Simulation summary

DFT (r2SCAN) run on DyPtIn [P-62m, #189] finished: shear modulus = 34 GPa, elastic modulus = 92 GPa
r2SCAN+rVV10 run on KSrCa₃Co₈GaGe₇ [I4mm, #107] finished: shear modulus = 28 GPa, elastic modulus = 69 GPa